Simulation summary

compound & case & theory & remark & activation barrier from the adsorbed reactant [eV] \\
\hline
Ir(hfac)(CO)$_2$* → Ir(CF$_3$C(O)CC(CF$_3$)O)(CO)$_2$* + H* on Ir(111) at 5.6 NH per nm² precoverage & 1.61 nm² cell, hfac: hexafluoroacetylacetonate & rev-vdW-DF2 & this method missed its lab check on clean surfaces' barriers; the layer rearranges into a lower form than its reference; the layer has a lower arrangement that the search missed; the barrier may be too high, as the path starts above the reactants' lowest state; counts from the reactant's rearranged layer; the top may be too high, as its layer is in a higher form than the reactant's; the search may have missed a lower arrangement of the layer & 1.97 \\